DFT results

With r2SCAN+rVV10, we obtain for amorphous (Zr0.53Si0.47)O2 (remark: a learned potential made the glass; this method failed its lab check; its conductivities tend to be low) a κAF(100 K) of 0.397 W m⁻¹ K⁻¹, a κAF(150 K) of 0.540 W m⁻¹ K⁻¹, a κAF(200 K) of 0.640 W m⁻¹ K⁻¹, a κAF(250 K) of 0.711 W m⁻¹ K⁻¹, a κAF(400 K) of 0.835 W m⁻¹ K⁻¹ and a κAF(500 K) of 0.878 W m⁻¹ K⁻¹.
Calculations on amorphous Hf68Al17Si15 oxynitride with 50% N with r2SCAN+rVV10 (remark: a learned potential made the glass; this method failed its lab check; its conductivities tend to be low) yield a κAF(600 K) of 0.882 W m⁻¹ K⁻¹.